Te2SO7 (Pmn21)
functional: r2SCAN+rVV10
ρ_calc: 4.65 g cm⁻³
decomposition energy (negative if stable): -45 meV per atom
cohesion energy: 4.07 eV atom⁻¹
observed: density = 4.61 g/cm³ (calculated from X-ray cell)

CF2Lu2Ru (No. 71)
functional: r2SCAN+rVV10
net magnetic moment μ: 0.00 μB per atom

B4N4Te3 (No. 3)
functional: r2SCAN with independent particles and r2SCAN's gap, where absorption reaches 1 per μm
remark: by direct transitions alone, 0.21 eV above the indirect gap
E(α = 1 μm⁻¹): 1.59 eV

HLiNb2O4 (No. 166)
functional: rev-vdW-DF2
volume per atom: 9.4 Å³/atom

CuTe2Y (No. 186)
functional: r2SCAN+rVV10
electron DOS mass: 1.66 m₀
lightest principal electron mass: 0.47 m₀
heaviest principal electron mass: 0.91 m₀
energy separation to the next conduction band at the CBM: 0.14 eV
hole DOS mass: 0.86 m₀
effective hole mass m_h* along the direction of smallest mass: 0.33 m₀

LiNi2P2 (I4/mmm)
functional: PBEsol, harmonic
lowest Γ-point optical phonon frequency (PBEsol, negative if imaginary): 169 cm-1
highest Γ-point phonon frequency without LO-TO splitting (PBEsol): 496 cm-1
PBEsol frequency of the softest cell-doubling mode (negative values denote imaginary modes): 82 cm-1
largest imaginary phonon frequency from PBEsol (shown as negative, 0 if none): 0 cm-1
ω_max (PBEsol phonons): 496 cm-1
centroid of the PBEsol phonon density of states: 252 cm-1

Cs2Au (Cmcm)
functional: r2SCAN, from the Fermi surface
average plasma frequency: 1.98 eV

Rb2GeCl6 (P63mc)
functional: r²SCAN
net magnetic moment μ: 0.00 μB per atom